Calculated properties

With DFT (r2SCAN), we obtain for the (110) surface of Pd2Ta (Immm) (outermost layer Pd2Ta, subsurface Pd2Ta) a directionally averaged tensile surface stress of 2.7 N/m.
Calculations on the (110) surface of AgNb2PS10 (C2/c) (outermost layer S, subsurface AgS3, P, Ag and S) with r²SCAN+rVV10 yield a directionally averaged tensile surface stress of -0.1 N/m.
Calculations on the (100) surface of GdIn2Ni (Cmcm) (outermost layer GdIn2Ni, subsurface GdIn2Ni) with DFT (r2SCAN) yield a directionally averaged tensile surface stress of 1.7 N/m.
With DFT (r2SCAN), we obtain for the (010) surface of brookite O2Ti (Pbca) (outermost layer O, subsurface Ti) a directionally averaged tensile surface stress of -2.0 N/m.
With r²SCAN+rVV10, we obtain for the (10-1) surface of HgSSn (P21/m) (outermost layer Sn, subsurface S) a directionally averaged tensile surface stress of 0.0 N/m.
With DFT (r2SCAN), we obtain for the (101) surface of LaNi2Sn2 (P4/nmm) (outermost layer La, subsurface NiSn) a directionally averaged tensile surface stress of 1.5 N/m.
Calculations on the (110) surface of NdOs4B4 (P42/n) (ending in half a plane of Nd over B) with DFT (r2SCAN) yield a directionally averaged tensile surface stress of 0.4 N/m.
With DFT (r2SCAN), we obtain for the (001) surface of Ba2N2Rh (I4/mmm) (outermost layer BaN, subsurface Rh) a directionally averaged tensile surface stress of 1.9 N/m.
With DFT (r2SCAN), we obtain for the (100) surface of IrSn2 (Fm-3m) (outermost layer a half layer of Sn, subsurface Ir) a directionally averaged tensile surface stress of 1.0 N/m.
With r²SCAN+rVV10, we obtain for the (10-14) surface of S2TlTm (R-3m) (outermost layer S, subsurface TlTm) (remark: 4f levels left out) a directionally averaged tensile surface stress of 0.5 N/m.
With r²SCAN+rVV10, we obtain for the (100) surface of AgBrH3N (P21/m) (outermost layer Br, subsurface 2 H) a directionally averaged tensile surface stress of 0.1 N/m.
Calculations on the (001) surface of BeH4O4P2 (P41212) (outermost layer H, subsurface P) with r²SCAN+rVV10 yield a directionally averaged tensile surface stress of -0.2 N/m.
Calculations on the (100) surface of LaSe2 (P4/nmm) (outermost layer a half layer of LaSe2, subsurface LaSe2) with r²SCAN+rVV10 yield a directionally averaged tensile surface stress of 0.5 N/m.
Calculations on the (100) surface of CuAuSe4 (P21/m) (ending in Cu over Se) with DFT (r2SCAN) yield a directionally averaged tensile surface stress of -0.5 N/m.
Calculations on the (130) surface of MnS4Y2 (Cmc21) (outermost layer S, subsurface Y and S) with DFT (r2SCAN) yield a directionally averaged tensile surface stress of 1.2 N/m.
Calculations on the (110) surface of Ag2SnSr2 (C2/c) (outermost layer a half layer of Sr, subsurface Ag) with DFT (r2SCAN) yield a directionally averaged tensile surface stress of 0.8 N/m.
With DFT (r2SCAN), we obtain for the (100) surface of LaRhSi (P213) (outermost layer Rh, subsurface La) a directionally averaged tensile surface stress of 0.9 N/m.
With DFT (r2SCAN), we obtain for the (110) surface of CInY3 (Pm-3m) (outermost layer a half layer of Y, subsurface YInC) a directionally averaged tensile surface stress of 0.8 N/m.
With r²SCAN+rVV10, we obtain for the (110) surface of AuSe2Sn3 (I4/mmm) (outermost layer AuSe2Sn3, subsurface AuSe2Sn3) a directionally averaged tensile surface stress of 0.2 N/m.
Calculations on the (10-1) surface of AuPdY2 (P21/m) (outermost layer Au, subsurface Y) with DFT (r2SCAN) yield a directionally averaged tensile surface stress of 0.6 N/m.
With DFT (r2SCAN), we obtain for the (001) surface of AuLa (Pnma) (outermost layer AuLa, subsurface AuLa) a directionally averaged tensile surface stress of 0.9 N/m.
Calculations on the (10-1) surface of AsSb3Te6 (P21/m) (outermost layer Te, subsurface Sb) with r²SCAN+rVV10 yield a directionally averaged tensile surface stress of 0.1 N/m.
With DFT (r2SCAN), we obtain for the (114) surface of Ni5Zn2Al (I4/mmm) (ending in Ni5Zn2Al over Ni5Zn2Al) a directionally averaged tensile surface stress of 3.3 N/m.
With DFT (r2SCAN), we obtain for the (110) surface of Ca5Pt2 (C2/c) (outermost layer Ca, subsurface Pt) a directionally averaged tensile surface stress of 0.4 N/m.